formula	space group	system	method	remark	result
vacancy-ordered double perovskite Cs₂WCl₆	-	(111) surface plane, film 18.3 angstroms in thickness	PBEsol	doubtful: the average over energy may be far from the value at the Fermi level itself, and can even change the other way	N(E) within ~0.2 eV of EF 1.489 states/eV per atom
CeRuPO	P4/nmm	(100) surface plane, film 6.0 angstroms in thickness	PBE	doubtful	N(E) within ~0.2 eV of EF 1.399 states/eV per atom
FeCoNi₂	P4mm	(110) surface plane, film 3.5 angstroms in thickness	PBEsol	doubtful	N(E) within ~0.2 eV of EF 1.352 states/eV per atom
L12 Ni₃Pd	-	(111) surface plane, film 8.4 angstroms in thickness	PBE	-	N(E) within ~0.2 eV of EF 1.819 states/eV per atom; spin polarization near the Fermi level -82.65 %; maximum local spin moment 0.802 μB
LiYGa₄	P-6m2	(11-20) surface plane, film 6.5 angstroms in thickness	r2SCAN	-	N(E) within ~0.2 eV of EF 0.570 states/eV per atom
TaWMo	-	(100) surface slab, roughly 8 angstroms thick, using the ordered phase's crystallographic axes	r2SCAN	-	N(E) within ~0.2 eV of EF 0.911 states/eV per atom
RuMnO₄	Cmmm	(010) surface plane, film 6.4 angstroms in thickness	PBE	doubtful	N(E) within ~0.2 eV of EF 0.455 states/eV per atom; spin polarization near the Fermi level 37.89 %; maximum local spin moment 3.034 μB
LaIrSi₃	I4mm	(100) surface plane, film 6.4 angstroms in thickness	PBE	-	N(E) within ~0.2 eV of EF 0.386 states/eV per atom
Sc₂ZnAl	Fm-3m	-	PBEsol	-	N(E) within ~0.2 eV of EF 0.613 states/eV per atom; mean Fermi velocity ⟨vF⟩ 3.367 10⁵ m/s
In₄GaAs₂Bi₃	I-4m2	(100) surface plane, film 6.9 angstroms in thickness	LDA	doubtful	N(E) within ~0.2 eV of EF 0.146 states/eV per atom
NbS₂	P6₃/mmc	2D slab, 5 ML	LDA	-	N(E) within ~0.2 eV of EF 0.854 states/eV per atom
B2 PdAl	Pm-3m	(110) surface plane, film 12.9 angstroms in thickness	optB88-vdW	-	N(E) within ~0.2 eV of EF 0.329 states/eV per atom
fcc Au	-	(001) surface plane, film 12.4 angstroms in thickness	PBEsol	-	N(E) within ~0.2 eV of EF 0.271 states/eV per atom
NiSi	-	(001) surface slab, around 8 Å in thickness	PBE	-	N(E) within ~0.2 eV of EF 0.433 states/eV per atom
PtSn4	Ccce	(001) surface, 6.5 Å film	r2SCAN	-	N(E) within ~0.2 eV of EF 0.477 states/eV per atom
B2 NiAl	Pm-3m	(110) surface, 8.1 Å film	PBE	-	N(E) within ~0.2 eV of EF 0.492 states/eV per atom
CdI2-type FeBr₂	-	2D slab, 2 ML	rev-vdW-DF2	-	N(E) within ~0.2 eV of EF 0.955 states/eV per atom; spin polarization near the Fermi level -100 %; maximum local spin moment 3.452 μB
NbSSe	P3m1	sheet, 2 layers	PBE	-	N(E) within ~0.2 eV of EF 0.620 states/eV per atom
Ti₂CN	R-3m	(10-10) surface plane, film 4.3 angstroms in thickness	rev-vdW-DF2	-	N(E) within ~0.2 eV of EF 0.784 states/eV per atom
Co2NiSi6	Immm	(100) surface, 7.5 Å film	LDA	-	N(E) within ~0.2 eV of EF 0.529 states/eV per atom
In₄GaTe₅	C2/m	-	PBEsol	-	N(E) within ~0.2 eV of EF 0.431 states/eV per atom
ZrTiSi₂	Pmn2₁	-	PBEsol	-	N(E) within ~0.2 eV of EF 0.291 states/eV per atom; polycrystalline shear modulus in the Voigt-Reuss-Hill approximation 101.9 GPa; VRH Young's modulus 250.2 GPa
AuCd-type MoIr	-	(100) surface plane, film 13.4 angstroms in thickness	WC	-	N(E) within ~0.2 eV of EF 0.781 states/eV per atom
RuNi	R-3m	(11-20) surface plane, film 6.5 angstroms in thickness	r2SCAN	-	N(E) within ~0.2 eV of EF 1.638 states/eV per atom